Computed values

1. ZrNbN2 (space group P4/mmm, #123): DFT (r2SCAN) lowest optical-branch frequency at the BZ center (negative for an imaginary mode) 115.1 cm⁻¹
2. WMoO4 (space group Cmmm, #65), +0.75% [010] uniaxial strain: DFT (PBE) lowest optical-branch frequency at the BZ center (negative for an imaginary mode) 147.7 cm⁻¹
3. niobium disulphide (NbS2) (space group P-3m1, #164): PBE+D3(BJ) lowest optical-branch frequency at the BZ center (negative for an imaginary mode) 233.6 cm⁻¹
4. Sr2HfTiO6 (space group Amm2): MACE-MPA-0 (machine-learned potential) lowest optical-branch frequency at the BZ center (negative for an imaginary mode) 69.55 cm⁻¹
5. GeZrO4 (space group P-4m2, #115): MACE-MPA-0 (machine-learned potential) lowest optical-branch frequency at the BZ center (negative for an imaginary mode) -69.07 cm⁻¹
6. ZrTaV2Si4 (space group Pmmm, #47): MACE-MPA-0 (machine-learned potential) lowest optical-branch frequency at the BZ center (negative for an imaginary mode) -125.6 cm⁻¹
7. AgGa2 (space group P4/mmm, #123): DFT (PBE) lowest optical-branch frequency at the BZ center (negative for an imaginary mode) 43.37 cm⁻¹
8. TiTa2NbC4 (space group R3m, #160): PET-MAD-S 1.6 (machine-learned potential) lowest optical-branch frequency at the BZ center (negative for an imaginary mode) 85.22 cm⁻¹
9. Ti3Mo3C2O4 (space group P-3m1, #164): PET-OMAD-S (machine-learned potential) lowest optical-branch frequency at the BZ center (negative for an imaginary mode) 71.02 cm⁻¹
10. CdZn2 (space group P6/mmm, #191): DFT (PBEsol) lowest optical-branch frequency at the BZ center (negative for an imaginary mode) 42.13 cm⁻¹
11. ScInN2 (space group R-3m), +2% biaxial strain in the (0001) plane, other dimensions held: MACE-MPA-0 (machine-learned potential) lowest optical-branch frequency at the BZ center (negative for an imaginary mode) 79.28 cm⁻¹
12. ZrSSe (space group P3m1, #156): MACE-MPA-0+D3(BJ) (machine-learned potential) lowest optical-branch frequency at the BZ center (negative for an imaginary mode) 130.3 cm⁻¹
13. Sn2C3Si3 (space group P3m1, #156): MACE-MPA-0 (machine-learned potential) lowest optical-branch frequency at the BZ center (negative for an imaginary mode) 40.62 cm⁻¹
14. WSeO6 (space group P4/mmm, #123): PET-OMat-S (machine-learned potential) lowest optical-branch frequency at the BZ center (negative for an imaginary mode) -282.7 cm⁻¹
15. Ti2NbW3Al10 (space group P4mm, #99): PET-OMAD-S (machine-learned potential) lowest optical-branch frequency at the BZ center (negative for an imaginary mode) 61.48 cm⁻¹
16. Mg4SnN4 (space group P-43m, #215): PET-MAD-S 1.6 (machine-learned potential) lowest optical-branch frequency at the BZ center (negative for an imaginary mode) 199.5 cm⁻¹